Compound	Space group	Case	Functional	Remark	Result
rhombohedral Fe<sub>3</sub>C (iron carbide)	No. 167	N at the C position, 1 of 8 replaced	PBEsol+DMFT	-	largest lasting magnetic moment of any d shell in the paramagnetic regime 1.094 μ_B; largest instantaneous d-shell moment m<sub>inst</sub> 2.071 μ_B
rhombohedral CuAgF<sub>6</sub>	No. 148	(11-20) surface plane, slab thickness = 7.9 Å	r2SCAN	-	VBM depth below vacuum 8.99 eV
trigonal SnGe<sub>5</sub>	No. 164	neutral vacant Sn site, supercell of 36 atoms	LDA	-	N(E) within ~0.4 eV of E<sub>F</sub> 0.189 states/eV per atom
trigonal Al<sub>2</sub>V<sub>3</sub>Ti<sub>5</sub>N<sub>6</sub>	No. 156	-	r2SCAN	doubtful: the cells may be in different spin or electronic states, so their differences needn't come from the stated change	c-axis length 22.91 Å